First-principles data

At the r2SCAN meta-GGA level, BiAgSrSe₃ (space group P2₁/m, #11) shows a theoretical widest gap near the Fermi level of 1.158 eV and a theoretical gap between filled and empty levels of 1.158 eV.
At the HSE06 hybrid DFT level, a substitutional Au impurity at the Ge site (AuGe) (6-fold site) in Ge₃N₄ (space group I4₁/amd, #141) (on 1 of 12 sublattice sites) (remark: doubtful: it includes the strain energy of another functional's geometry) shows a substitution energy of 5.56 eV.